Simulation summary

At the r2SCAN+rVV10 level, C₁₆H₁₄N₂O₃S₂ in P-1, no. 2 shows a per-atom electron population of the occupied C(2p) states of 2.8, a mean energy of the filled carbon 2p states measured from the valence band edge of -5.10 eV, a per-atom electron population of the occupied H(1s) states of 0.7, a mean energy of the filled hydrogen 1s states measured from the valence band edge of -5.68 eV, a per-atom electron population of the occupied O(2p) states of 4.5 and a mean energy of the filled oxygen 2p states measured from the valence band edge of -4.64 eV.